HSE06 predicts that a magnesium-on-hafnium substitution (MgHf) in monoclinic HfO₂ [P2₁/c] (total magnetization (μB): 2 for q = +2, 1 for q = +1) (remark: the same atoms are lower as another defect; the host also self-traps holes; from an extrapolated curve; such barriers missed their lab check, and real ones can be far lower) has a classical hole capture barrier at charge +1 from the configuration coordinate diagram of 0.18 eV and an activation barrier for capture of a hole at charge +1, Marcus model of 0.20 eV.